Calculated properties

r²SCAN run on Sc at the (11-21)[1-100] symmetric tilt grain boundary of hcp Ru, one solute per 0.84 nm² of boundary area (remark: only its sign was checked against measurements; the host has moments that may be an artifact) finished: free-surface minus interface segregation energy per solute atom (Rice-Wang, negative = embrittling), with the solute at its as-cleaved surface site = -1.08 eV, ΔW_sep per unit area, no solute redistribution after cleavage = -0.21 J/m2